Compound & Space group & System & Method & Remark & Result \\
\hline
a-InGaZnO (In:Ga:Zn = 3:2:1) & - & O atom (neighbours Ga at 1.81 Å (which has 4 O), Zn at 2.05 Å (5 O), In at 2.38 Å (6 O)), non-defective cell, melt-quench realization 2, spectrum broadened by 1 eV, photon energies calibrated using the experimental ZnO peak & r²SCAN with half a core hole & not checked against measurements; a learned potential made the glass & peak absorption cross section at the oxygen K edge (1st peak out of 3) 1.18 Mb; O K-edge absorption cross section at the 2nd of 3 peaks 0.69 Mb; O K-edge XAS peak height (absolute cross section, 3rd of 3 peaks) 0.48 Mb \\
rock salt Zn0.67Mg0.33O with Se on 2.08% of the anion sites & - & zero pressure, one Zn$_{32}$Mg$_{16}$O$_{47}$Se SQS & LDA & not checked against measurements & lattice parameter a 4.224 angstrom \\
a-InGaZnO (In:Ga:Zn = 1:2:1) & - & O atom (bonded to 1 In, 2 Ga and 1 Zn at 1.85 to 2.33 Å), non-defective cell, melt-quench realization 6 & LAK on r²SCAN geometries & such values missed their lab check; a learned potential made the glass & ¹⁷O quadrupolar coupling constant C_Q 3.86 MHz \\
diffusion of the pair of substitutional Cu and a vacancy on Al sites along the Σ5 (310)[001] symmetric tilt grain boundary in L12 Al3Sc & - & - & PBEsol & not checked against measurements & E$_{seg}$ relative to the same defect in bulk Al$_3$Sc (negative = bound) -1.69 eV \\
gaseous GaMe3(thf) & - & name: trimethyl(tetrahydrofuran)gallium & G0W0@ωB97X-D3(BJ)//ωB97X-D3(BJ) & - & binding energy of occupied level 1 counted down from the HOMO, degenerate levels counted once 9.0 eV \\
cubic yttrium oxide & Ia$\bar{3}$ & Y-site vanadium, charge-state-specific ground-state geometry & HSE06 & the supercell may bias an open shell's anisotropy; not checked against measurements & slope of the defect formation energy versus biaxial strain in the (001) plane (tensile positive) for charge state 0 116 meV/%; strain sensitivity of the defect formation energy under [110] uniaxial tensile stress, signed minimum over orientations (q = 0) 34 meV/%; highest slope of formation energy vs. tensile strain among defect orientations, uniaxial stress along [110], charge 0 59 meV/% \\
zinc-blende ZnS(110), with one H2S for each top Zn, a third of them split into SH and H & - & etch step *Zn + *SH + HF(g) + H2O(g) → *Zn-F + H2O(g) + H2S(g) (HF turning SH into H2S, with H2O as the proton's relay), 1.22 nm² cell & ωB97M-V//r²SCAN+rVV10 & not checked against measurements; the reference surface relaxed to a lower form & E$_{ads}$ of both molecules together before reaction (negative if bound) -1.11 eV; reaction energy ΔE = E(separated products) − E(separated reactants), best site found 0.20 eV \\
tetragonal tantalum arsenide & I4$_1$md & freestanding 1.86-nm-diameter nanowire oriented along the [100] direction, periodic Ta$_{27}$As$_{27}$ cell of 54 atoms, current parallel to the wire at 300 K, weighted by atomic-sphere projections & r2SCAN & partly reconstructed from the ideal cut; magnetic here, unlike the bulk, perhaps spuriously & ballistic conductance projected onto the under-coordinated atoms, normalised to the total 51.0 % \\
PF adsorbed on Mo/Si-terminated tetragonal MoSi2(110) & - & - & r²SCAN+rVV10//rev-vdW-DF2 & the same calculation in rev-vdW-DF2 missed its lab check & formation energy (gas-phase references: HF, PH$_3$, H$_2$) -1.50 eV \\
monoclinic HfO2 & P21/c & Ca on Hf's site next to F on O's site, charge -1, on the O site with 3 Hf at 2.04 to 2.14 Å & r2SCAN & such values missed their lab check & O 1s XPS binding energy shift from the pristine host (initial-state approximation, one atom 3.3 Å away from the defect center) -0.11 eV; initial-state O 1s BE shift vs. pristine bulk (one atom at 3.4 Å from the defect center, lower-valued of 2 distinct environments there) -0.51 eV; initial-state O 1s core-level binding energy shift relative to the pristine crystal for an atom 3.4 Å from the defect center (higher value of 2 inequivalent site types at that distance) -0.14 eV; O 1s XPS binding energy shift from the pristine host (initial-state approximation, one atom 3.5 Å away from the defect center) -0.15 eV; O 1s core-electron binding energy shift ΔCEBE referenced to defect-free bulk (initial-state model, mean of 2 atoms at a distance of 3.6 Å from the defect centre) -0.08 eV \\
bare Cu(111) & - & band of the C-H stretch of CH bonded to two C and Ru (5 modes per cell) at the reacting site after the step RuCp2 → Ru(C5H5)* + C5H5*, 0.9 nm² cell & rev-vdW-DF2 & not checked against measurements; the product may have lower forms & IR intensity per cell with the field normal to the surface 1.8 km/mol \\
otherwise clean AlAs(110) & - & reaction Cl* + H* → HCl(g) (recombinative desorption) at two bonded surface atoms (Al-Cl and As-H), 1.36 nm² cell & r²SCAN+rVV10 & not checked against measurements & E(separated products) − E(initial state) 1.82 eV; ΔE$_r$ to the adsorbed state, before desorption 1.39 eV; energy of desorption of the volatile reaction product 0.44 eV \\
As2Se3 & C2/m & Ag on As's site, on the 4i site with 6 Se neighbours at a mean 2.68 Å & HSE06 & a charge may not be stable; a further charge may be stable; this method missed its lab check & lowest stable charge state -4 e \\
triclinic ordered GeSe$_{0.75}$S$_{0.25}$ & P$\bar{1}$ & Ge-site W, ordered alloy, Wyckoff position 2i with 1 S and 2 Se neighbors at an average distance of 2.53 Å & DD-RSH-CAM & spin-orbit coupling matters here, and is left out; less sure for a partly filled d or f shell; a charge may not be stable & trap level E$_t$ − E$_v$ (-/2-) 1.27 eV; trap depth E$_c$ − E$_t$ (-/2-) 0.14 eV \\
CoSi$_2$(111) (Si-terminated)/3C-SiC(111) (Si-terminated) CSL interface with Mn in place of Co & - & solute coverage 1 atom per 1.10 nm², 9:13 coincidence cell, 13.9° rotation, SiC strained 1.5% and 1.5% & PBEsol & not checked against measurements; an idealized interface, with no sites tried inside the SiC & min E$_{seg}$ vs. substitutional solute in bulk CoSi$_2$ (E$_{seg}$ < 0: segregation favored) -0.32 eV \\
hexagonal germanium dioxide & - & complex formed by O-site N and O-site N, charge 0, atom: O with 2 Ge at 1.77 Å, 2.4 Å from the defect & PBEsol ΔSCF on r²SCAN geometries & such values missed their lab check & O 1s core-level binding energy shift from the defect-free crystal 0.13 eV \\
β-Si$_3$N$_4$(0001) with surface group densities of 6.0 nm⁻² for NH$_2$ and 6.0 nm⁻² for NH & - & etch step (*N)Si(OH)3 + H2O(g) → *NH + Si(OH)4(g) (H2O breaking the last Si-N back bond, with a neighbouring group of the surface as the proton's relay; once the site has reacted with 2 H2O), 1.50 nm² supercell & HSE06-D3(BJ)//r²SCAN+rVV10 & - & computed energy gap E$_g$ of the thin slab with its surface states prior to the reaction 4.47 eV; slab HOMO energy vs. vacuum before the reaction step -5.23 eV; energy of the lowest unoccupied state of the initial slab, referenced to vacuum -0.76 eV; computed gap between the highest occupied and lowest unoccupied levels of the thin slab, surface states included, after the step and loss of any gaseous product 4.17 eV; slab HOMO energy vs. vacuum after reaction, with any gas-phase product removed -4.89 eV; vacuum-referenced energy of the slab's lowest unoccupied state after reaction and desorption of any volatile product -0.72 eV \\
ordered Hf$_{0.5}$Zr$_{0.5}$O$_2$ & Pc & complex formed by a native O interstitial and Hf-site Si, polar orthorhombic phase, Hf and Zr in alternate (001) planes, charge -1, spin 1/2, about C1 symmetry, nucleus: Zr with 8 O at 2.10 to 2.39 Å, 2.14 Å from the atom with the most spin & r²SCAN on HSE06 geometries & this charge is never the stable one; the isotropic part lacks core polarization; in a test radical the isotropic part was over 25% off the all-electron value & ⁹¹Zr dipolar hyperfine term T (A∥ = a$_{iso}$ + 2T) -0.45 MHz \\
interstitial O near the interfaces of the Hf$_{0.5}$Zr$_{0.5}$O$_2$/SiO$_2$/Si(001) structure & - & interface 1: SiO$_2$/top Si(001) face, depth into amorphous SiO$_2$: 0.9 Å, bonded neighbors: 2 Si (charge +1), 2 Si (charge -2) & HSE06 & one site in one model; one charge is only metastable; its rebonding leaves an atom further out short of a bond; the defect moves or rebonds away from this site; not converged with the cell's size; its depth differs with its charge; this method missed its lab check & -1/-2 CTL with respect to the VBM of Si -1.29 eV; E$_{CBM}$(Si) − ε(-1/-2) 2.41 eV; (-1/-2) charge transition level above the VBM of amorphous SiO$_2$ 2.61 eV; thermodynamic transition level (-1/-2), energy below the conduction band minimum of amorphous SiO$_2$ 4.86 eV; (-1/-2) charge transition level above the VBM of amorphous Hf$_{0.5}$Zr$_{0.5}$O$_2$ 1.82 eV; thermodynamic transition level (-1/-2), energy below the conduction band minimum of amorphous Hf$_{0.5}$Zr$_{0.5}$O$_2$ 3.49 eV \\
Ru at the coincidence interface of Rh(111) with bcc Ta(110) & - & areal solute density 1/0.75 nm⁻², commensurate 6:5 surface cells, θ = 19.5°, ε(Ta) = -0.4%, -2.4% & r2SCAN & not checked against measurements; an idealized interface, with no sites tried inside the Ta; the host has moments that may be an artifact; the conductor would break within itself first & E$_{seg}$^FS (solute on the Ta fracture surface vs. substitutional in bulk Rh, negative if bound) -0.27 eV \\
reaction of F⁻ with the SiH$_2$(SiH$_2$)$_5$ ring in water breaking its SiH$_2$-SiH$_2$ Si-Si bond (cluster model of amorphous Si) & - & plus 3 explicit H2O, etchant conc. 1 M, proceeding associatively & r²SCAN-D4/SMD//B3LYP-D4 & this method missed its lab check; the change with temperature is unreliable & log10 of the Eyring rate constant per bond (s⁻¹) at 80 °C and 1 M etchant -2.9 \\
InAs & F-43m & under a constant hydrostatic tension of 2 GPa, in shear on (111) along [11-2], other stresses relaxed, stress and strain counted from the hydrostatic state & r2SCAN & - & bond distance r_In–As (bond with the largest elongation, shear strain 17.5%) 2.704 angstrom; bond distance r_In–As (bond with the largest elongation, shear strain 21%) 2.713 angstrom; bond distance r_In–As (bond with the largest elongation, shear strain 24.5%) 2.724 angstrom; bond distance r_In–As (bond with the largest elongation, shear strain 28%) 2.734 angstrom; bond distance r_In–As (bond with the largest elongation, shear strain 31.5%) 2.746 angstrom; bond distance r_In–As (bond with the largest elongation, shear strain 35%) 2.758 angstrom \\
(CH3)3CNH2 adsorbed on Ru(0001) precovered with 1.3 hfac per nm² & - & 1.59 nm² cell, hfac: hexafluoroacetylacetonate & rev-vdW-DF2 & - & Bader net charge Q$_{ads}$ 0.27 e; ΔWF on adsorption -0.62 eV; highest harmonic wavenumber of the adsorbate 3229 cm⁻¹ \\
aluminum nitride & - & complex formed by a vacancy on the Al sublattice and Al-site Ga, total magnetic moment 2 μB for q = +1 and 3 μB for q = 0 & HSE06 & may be a broken-symmetry spin state & mass-weighted lattice relaxation ΔQ between the +1 and 0 charge states 0.93 amu^½ Å; maximum displacement of any atom between the q = +1 and q = 0 geometries 0.07 angstrom \\
the reaction Al(EtCp)(CH3)* → Al(CH3)* + (EtCp)* on Al-terminated NiAl(100) & - & - & r²SCAN+rVV10//rev-vdW-DF2 & the same calculation in rev-vdW-DF2 missed its lab check; an adsorbate's ring lies on the surface, and has nearly left its metal & forward activation barrier from the adsorbed reactant 0.36 eV \\
H interstitial near the interface of SiO$_2$ and Si$_{0.75}$Ge$_{0.25}$(110) strained to Si & - & 0.2 Å into the Si$_{0.75}$Ge$_{0.25}$ from interface 1, 1 Si neighbours at charge +1, 1 Si at charge -1 & HISS & one site in one model; one charge is only metastable; its rebonding leaves an atom further out short of a bond; the same calculation in HSE06 missed its lab check & thermodynamic charge transition level ε(+1/0) referenced to the Si$_{0.75}$Ge$_{0.25}$ valence band maximum 1.20 eV \\
reaction OH* → H* + O* on Ru/Si-terminated CsCl-type RuSi(110) precovered with 12.3 Si per nm² & - & 0.97 nm² surface supercell & rev-vdW-DF2 & this method missed its lab check on clean surfaces' barriers & forward activation barrier from the adsorbed reactant 0.68 eV; reverse E$_a$ relative to isolated adsorbed products 1.85 eV; change in transition-state energy from the clean surface, with both energies relative to the gas -1.01 eV \\
M-phase (P21/c) HfO$_2$ (111) film with 6 layers of metal ions and vacuum on both sides & - & bare, 1 Al_Hf + 1 H_i per 49 Å² cell, dopants in the second cation layer & r²SCAN+rVV10 & not checked against measurements; the k-mesh can miss a band edge & ionization potential (IP) at the face nearest the dopants 7.16 eV; energy from the valence band maximum to the vacuum level at the far face 7.18 eV; dopant-side electron affinity 2.56 eV; EA (far face) 2.57 eV; computed bandgap (counting any surface states) 4.6 eV \\
gaseous GaBr3(PMe3) & - & name: tribromo(trimethylphosphine)gallium & binary-encounter-Bethe (BEB) theory on G0W0 levels//ωB97X-D3(BJ) & not checked against measurements & total EI cross section (70 eV) 28.6 Å²; total EI cross section (100 eV) 27.1 Å²; total EI cross section (200 eV) 20.8 Å²; total EI cross section (500 eV) 12.1 Å²; total EI cross section (1000 eV) 7.34 Å² \\
amorphous oxide of In and Zn in the atomic ratio 2:1 & - & In atom (bonded to 4 O; to 5 O without the defect; 2.83 Å from the defect) at an O vacancy (charge +2; the missing O was bonded to 2 In and 1 Zn; nearest metals In at 2.4 Å, Zn at 2.6 Å, In at 2.8 Å, In at 3.0 Å and In at 3.1 Å) & LAK on r²SCAN geometries & such values missed their lab check, which had only other elements; a learned potential made the glass & ¹¹⁵In NMR quadrupolar coupling parameter C_Q -222 MHz \\
an extra Y atom in amorphous LaAlO3 & - & charge +3, mean over cells' lowest sites & r2SCAN & this method missed its lab check; a learned potential made the glass & nearest-neighbor distance of Y 2.19 angstrom \\
a free-standing (110) film of 6 cation layers cut from rutile (P42/mnm) GeO2 & - & 2×1 cell, bare, doped with 2 La for Ge and 1 O vacancy per 36 Å² cell, dopants in the second cation layer & PBEsol on r²SCAN+rVV10 geometries & the same calculation in r2SCAN+rVV10 missed its lab check & ΔE$_{seg}$ referenced to the film's central layers (negative if exothermic) 0.002 eV per La \\